Calculations on Fe2TiSi (Fm-3m) with r2SCANh yield a volume of 11.1 Å³/atom.